First-principles data

| Formula | Space group | System | Theory | Remark | Surface energy [J/m²] | measured |
|---|---|---|---|---|---|---|
| (101̄0) Mg₂Li surface | R32, no. 155 | film thickness 9.5 Å | PET-MAD-S 1.6 (machine-learned potential) | - | 0.73 | - |
| Sr₂NF (strontium nitride fluoride) | R3̄m, no. 166 | (112̄0) surface plane, film thickness 5.7 Å | AM05 | doubtful: it includes the strain energy of another functional's geometry | 1.24 | - |
| (0001) C40 tantalum disilicide surface | - | film thickness 8.8 Å | GGA-PBE | - | 2.34 | - |
| (100) alpha-LiFeO2-type lithium indium oxide surface | - | film thickness 8.7 Å | GGA-PBEsol | - | 0.80 | - |
| HfO₂ (hafnium oxide) | Pca2₁, no. 29 | (100) surface plane, film thickness 10.5 Å | PET-OMAD-S (machine-learned potential) | doubtful: the cells may differ in a second way, such as a distortion that only some of them made, so their differences needn't come from the stated change | 1.48 | - |
| HfZrO4 | P21/m | (010) surface, 3.6 Å film | GGA-PBEsol | doubtful: it includes the strain energy of another functional's geometry | 0.97 | - |
| ZnGeN₂ (zinc germanium nitride) | P3m1, no. 156 | (112̄0) surface plane, film thickness 9.6 Å | GGA-PBEsol | doubtful: it includes the strain energy of another functional's geometry | 1.20 | - |
| NbMoAs4 | C2/m | (100) surface, 12.6 Å film | r²SCAN+rVV10 | doubtful: it includes the strain energy of another functional's geometry | 0.46 | - |
| (110) Ga₂TaScAs₂ surface | F222, no. 22 | film thickness 8.8 Å | PET-OMat-S (machine-learned potential) | - | 0.51 | - |
| (111) face-centered cubic gold surface | - | film thickness 4.7 Å | rSCAN | doubtful: it includes the strain energy of another functional's geometry | 0.70 | Au (fcc, Fm-3m): mean surface energy = 1.4 J/m² (solid surface tension) |
| (010) CoFeB₂ surface | Pmc2₁, no. 26 | film thickness 7.8 Å | MACE-MPA-0 (machine-learned potential) | - | 2.95 | - |
| (112̄0) ordered GaAs₀.₄Sb₀.₆ surface | R3m, no. 160 | film thickness 8.5 Å | PET-OMAD-S (machine-learned potential) | - | 0.51 | - |
| (100) NbTi₂N₃ surface | C2/m, no. 12 | film thickness 19.4 Å | GGA-PBE | - | 1.18 | - |
| Nb2Mo3 | I4/mmm | (110) surface, 4.5 Å film | rev-vdW-DF2 | doubtful: it includes the strain energy of another functional's geometry | 2.87 | - |
| (010) alpha-gallium surface | - | film thickness 3.9 Å | MS2 | doubtful: it includes the strain energy of another functional's geometry | 0.73 | Ga (Cmce): mean surface energy = 0.767 J/m² (283 to 293 K) |
| (100) NbTi₂Zr₂N₅ surface | C2/m, no. 12 | film thickness 4.5 Å | PET-MAD-S 1.6 (machine-learned potential) | - | 2.64 | - |
| (010) Al₂CuCo surface | Cmmm, no. 65 | film thickness 14.0 Å | EAM (force field) | - | 1.28 | - |
| (010) AgLi₂Cl₃ surface | Immm, no. 71 | film thickness 10.5 Å | GGA-PBE | doubtful: it includes the strain energy of another functional's geometry | 0.15 | - |
| (010) W₂NbSiGe₅ surface | Cm, no. 8 | film thickness 4.7 Å | GGA-PBEsol | - | 1.86 | - |
| (101̄0) wurtzite indium nitride surface | - | film thickness 15.3 Å | GGA-PBE | doubtful: it includes the strain energy of another functional's geometry | 1.30 | - |
| (112̄0) PdCo surface | R3̄m, no. 166 | film thickness 5.3 Å | GGA-PBEsol | - | 2.08 | - |
| (101̄0) W₂TaN₃ surface | P6̄2m, no. 189 | film thickness 12.9 Å | GGA-PBEsol | - | 2.28 | - |
| (001) tetragonal strontium molybdate surface | - | film thickness 9.1 Å | PET-OMat-S (machine-learned potential) | - | 0.37 | - |
| (100) Ni₂Fe₅ surface | C2/m, no. 12 | film thickness 8.2 Å | MACE-MPA-0 (machine-learned potential) | - | 2.28 | - |
| Zr3Te2S | R32 | (10-10) surface, 5.5 Å film | GGA-PBEsol | doubtful: it includes the strain energy of another functional's geometry | 1.08 | - |
| GaAlN2 | Pmn21 | (100) surface, 7.9 Å film | PET-OMat-S (machine-learned potential) | - | 1.97 | - |
| (111) fluorite-type cobalt disilicide surface | - | film thickness 18.3 Å | GGA-PBE | doubtful: it includes the strain energy of another functional's geometry | 1.56 | - |
| (100) PdTiSi₂ surface | Pmn2₁, no. 31 | film thickness 3.9 Å | GGA-PBE | doubtful: it includes the strain energy of another functional's geometry | 1.20 | - |
| CoAg | R-3m | (11-20) surface, 8.1 Å film | GGA-PBE | - | 1.03 | - |
| CaMgO4 | P21/c | (001) surface, 7.7 Å film | MACE-MPA-0 (machine-learned potential) | - | 0.64 | - |
| MgZnO2 | R-3m | (11-20) surface, 6.0 Å film | MACE-MPA-0+D3(BJ) (machine-learned potential) | - | 2.14 | - |
| EuGe2-type CaSi2 | P-3m1 | (11-20) surface, 3.9 Å film | GGA-PBEsol | doubtful: it includes the strain energy of another functional's geometry | 0.97 | - |